Simulation summary

[one-shot HSE06 on r2SCAN+rVV10 orbitals and geometries] a free-standing (100) film of 8 cation layers cut from rock salt (Fm-3m) MgO, 2×2 cell, with 1 × (O added as a peroxide) on each face per 35 Å² cell (remark: this method missed its lab check; the k-mesh can miss a band edge): ionisation potential from the bulk valence band maximum averaged over the two faces = 7.25 eV
[ωB97M-V//ωB97X-D3(BJ)] gas-phase dissociation Zn(EtCp)2⁺ → Zn(EtCp) + EtCp⁺ (remark: not checked against measurements; a ground state's spin is unsure): dissociation energy D_0 = 3.45 eV
[DFT (r2SCAN)] dinickel silicide [Pnma], Cl on the Si site (remark: not checked against measurements): relative formation energy of Cl (most stable site = 0) under extreme Ni-rich conditions, at which a native defect forms at no energy cost = 0.00 eV, relative formation energy of Cl (most stable site = 0) under extreme Si-rich conditions, at which a native defect forms at no energy cost = 0.58 eV, ΔEf relative to the most stable Cl site (midpoint chemical potentials) = 0.00 eV
[rev-vdW-DF2] interstitial C inside the layer in free-standing monolayer 1T-SnS2 (remark: depends on the cell's size; the same atoms are lower as another defect; such values missed their lab check): ε(+/0) − Ev = 0.95 eV, Ec − ε(+/0) = 0.54 eV, ε(+1/0) − E_vac = -6.00 eV, ε(0/-) − Ev = 2.04 eV, Ec − ε(0/-) = -0.56 eV, ε(0/-1) − E_vac = -4.91 eV
[PBEsol ΔSCF on r2SCAN+rVV10 geometries] bare Mo(110), N atom (in C4H12N2Sn; bonded to 2 C and Sn, and to Mo of the surface) of reacted Sn(NMe2)4 (split into C4H12N2Sn (on Mo) and 2 × C2H6N (on Mo)), coverage 0.89 per nm² (remark: not checked against measurements; other products may be lower): vacuum-referenced N 1s binding-energy shift (using the adsorbate-free surface work function) relative to N bonded to 2 C and Sn in gaseous Sn(NMe2)4 = -0.20 eV
[rev-vdW-DF2//r2SCAN+rVV10] amorphous Al2O3 surface bearing 7.2 OH groups per nm², WF6 adsorbed on a full inhibitor layer of bis(dimethylamino)dimethylsilane (bound by SiMe2(NMe2)2 + H* → SiC4H12N* + C2H7N; 1.8 per nm²), less one molecule per cell,, simulation cell cross-section 1.11 nm² (remark: not checked against measurements; includes a rearrangement of the surface; one patch of a glass that a learned potential made; the slab has a lower form): molecular adsorption energy (negative if bound) = -0.77 eV
[r2SCAN+rVV10] Ce-doped Pbcn Hf0.5Zr0.5O2 (6.25 cat.% Ce), coherent with the (001) plane of the polar phase at -3% biaxial strain, in its own most stable orientation, one SQS supercell (Hf15Zr15Ce2O64): effective coordination number around Ce = 5.8, mean bond length of cerium atoms = 2.219 Å, effective coordination number around Hf = 5.8, mean bond length of hafnium atoms = 2.071 Å, effective coordination number around Zr = 5.7, mean bond length of zirconium atoms = 2.081 Å
[rev-vdW-DF2] CH3C(C)(CH3)NH2 adsorbed on the Co(0001) surface: shortest C–Co bond length between adsorbate and surface = 1.83 Å, shortest N–Co bond length between adsorbate and surface = 2.09 Å, longest C-C bond length in the adsorbate = 1.53 Å, intramolecular C–N bond length of the adsorbed species = 1.51 Å